With PBEsol, we obtain for triclinic ordered AgTlS1.5Te0.25Se0.25 [P1] an excess enthalpy over a mechanical mixture of C2 Ag2Tl2S3Se and C2 Ag2Tl2S3Te of 1.327 meV atom⁻¹.